First-principles data

monoclinic O2Zr, Hf_Zr-O_i, charge -1, spin 1/2, about C1 symmetry, nucleus: Zr with 8 O at 2.07 to 2.33 Å, 2.11 Å from the atom with the most spin by DD-PBE0 on HSE06 geometries (remark: this charge is never the stable one; the isotropic part is numerically unsure by about 3 MHz; the isotropic part lacks core polarization) -> isotropic component of the ⁹¹Zr hyperfine tensor 14.9 MHz